Computed values

PET-OMat-S (machine-learned potential) run on Ca4NiAg3 [Pmm2] finished: lowest optical phonon at the zone centre (negative if imaginary) = 45.05 cm⁻¹
PET-OMat-S (machine-learned potential) run on Mo5Ga2C3 [R-3m] finished: lowest optical phonon at the zone centre (negative if imaginary) = 64.84 cm⁻¹
SevenNet-l3i5 (machine-learned potential) run on tetragonal Ru3RhNiAl5 [P4mm] finished: lowest optical phonon at the zone centre (negative if imaginary) = 48.98 cm⁻¹
SevenNet-0 (machine-learned potential) run on monoclinic TaNb4TiC3 [Cm] finished: lowest optical phonon at the zone centre (negative if imaginary) = 112.7 cm⁻¹
SevenNet-l3i5 (machine-learned potential) run on tetragonal VPd7 [I4/mmm] finished: lowest optical phonon at the zone centre (negative if imaginary) = 96.05 cm⁻¹
DFT (PBEsol) run on tetragonal Ir8Cu [I4/mmm] finished: lowest optical phonon at the zone centre (negative if imaginary) = 108.8 cm⁻¹
HSE06 hybrid DFT run on tetragonal TaRh2Al5 [I4/mmm] finished: lowest optical phonon at the zone centre (negative if imaginary) = 111.1 cm⁻¹
rVV10 run on monoclinic C12H9NOS2 [P21/c], at a pressure of 1 GPa (remark: doubtful: the cell isn't fully relaxed) finished: lowest optical phonon at the zone centre (negative if imaginary) = 17.85 cm⁻¹
r2SCAN meta-GGA run on tetragonal BaAu4Bi4 [I4/m] finished: lowest optical phonon at the zone centre (negative if imaginary) = 14.83 cm⁻¹
DFT (PBEsol) run on hexagonal TlIrS2 [P63/mmc] finished: lowest optical phonon at the zone centre (negative if imaginary) = 19.08 cm⁻¹
PET-OMat-S (machine-learned potential) run on rhombohedral Sc4Ag2InAl [R-3m] finished: lowest optical phonon at the zone centre (negative if imaginary) = 51.46 cm⁻¹
r2SCAN meta-GGA run on tetragonal Ti2MnPt2CuAl2 [P-4m2] finished: lowest optical phonon at the zone centre (negative if imaginary) = 83.78 cm⁻¹